Simulation summary

At the DFT-r2SCAN level, a neutral nitrogen monovacancy in NbTiCN (R3m) (calculated in a cell of 28 atoms) shows a near-Fermi-level density of states (DOS, window half-width ≈ 0.4 eV) of 0.361 states/eV per atom. At the AM05 level, NbTaN2 (Pc) shows an average volume per atom of 11 Å^3/atom.